(CH3)3CN + O → CH3C(CH2)(CH3)N + OH reaction with all species adsorbed on Mo(111) by optB88-vdW//rev-vdW-DF2 (remark: the same calculation in rev-vdW-DF2 missed its lab check) => activation barrier from the separately adsorbed reactants 1.07 eV
CH2CHC(CCH)CHC + O → CHCHC(CCH)CHC + OH reaction with all species adsorbed on Ru(10-15) by RPBE//rev-vdW-DF2 => activation barrier from the separately adsorbed reactants 1.84 eV